Simulation summary

With HSEsol, we obtain for ZnEr<sub>2</sub>BaO<sub>5</sub> [Pnma] an electronic contribution to the dielectric constant of 4.01.
Calculations on B1 LiCl with DFT-PBE yield an electronic contribution to the dielectric constant of 2.94. Experimentally, it has an electronic permittivity of 2.7 (NaCl type, infrared reflectivity oscillator fit).
With r2SCAN+D3, we obtain for ordered chalcopyrite SnZnP<sub>2</sub> an electronic contribution to the dielectric constant of 10.5. When it is measured, the electronic permittivity is 8.08 (chalcopyrite, 300 K).
With DFT-PBE, we obtain for ZnNd<sub>2</sub>BaO<sub>5</sub> [I4/mcm] an electronic contribution to the dielectric constant of 4.80.
Calculations on rock-salt SrO with DFT (LDA) yield an electronic contribution to the dielectric constant of 3.88. Measurements on SrO (Fm-3m) find an electronic permittivity of 3.31 (square of refractive index).
Calculations on NaCl-type CsF with DFT-PBE yield an electronic contribution to the dielectric constant of 2.29. Measurements on it find an electronic permittivity of 2.16.
With PBE+D3, we obtain for Ga<sub>2</sub>SrS<sub>4</sub> [Fddd] an electronic contribution to the dielectric constant of 5.41.
With DFT-HSE06, we obtain for KI [Fm-3m] (on the r2SCAN+rVV10 structure) (remark: on the structure from r²SCAN+rVV10) an electronic contribution to the dielectric constant of 2.76. Experimentally, KI (Fm-3m) has an electronic permittivity of 2.62 (square of refractive index).